crystal  symmetry  theory  cell volume per atom [Å^3/atom]
TiIrGe2 (titanium iridium germanide)  No. 31  PBE  16.5